{"compound": "ferroelectric orthorhombic HfO2", "system": "aluminum–vacancy defect pair (Al_Hf–V_O)", "method": "r²SCAN", "metastable transition level above valence band (-1/-2) [eV]": 5.02, "metastable transition level above valence band (-2/-3) [eV]": 4.80}